First-principles data

Compound	Space group	Case	Method	Remark	Voronoi spin population of the atom [electrons]	s-projected spin magnetization within the atom's PAW sphere [electrons]	p-orbital spin population in the atom's PAW sphere [electrons]
diamond cubic silicon	Fd$\bar{3}$m	germanium interstitial, charge +1, spin 1/2, about C3v symmetry, nucleus: Si with 4 Si at 2.35 to 2.36 Å, 4.51 Å from the atom with the most spin, mean of 3 alike	HSE06	this charge is never the stable one; probably depends on the cell's size	0.019	0.006	0.005